Simulation summary

Task: estimate the LDA result for cubic NbC.
Answer: DOS within ~0.4 eV of E$_F$ 0.358 states/eV per atom

Q: What does PBEsol give for a W$_{Mn}$ center in Mn$_2$AlB$_2$ MAB phase (1 in 10)?
A: The unit-cell parameter a is 2.889 Å, the cell length b is 11.06 Å, the c-axis lattice parameter is 2.853 Å, the doped-site bond distance d$_{avg}$, averaged over the 6 nearest neighbours is 2.222 Å and the volumetric strain based on volume per atom is 3.255 %.